Computed values

MACE-MPA-0 (machine-learned potential) predicts that ordered SnS1.25Se0.75 in Cm (Cm order with 54% unlike pairs) (remark: doubtful: it includes the strain energy of another functional's geometry) has an E_rel (reference: Cm ordering, 33% unlike pairs) of -2.609 meV per atom.